Na3WO4Cl (P4/nmm) (on the r2SCAN structure) was studied in HSE, where its theoretical least direct gap equals 6.30 eV.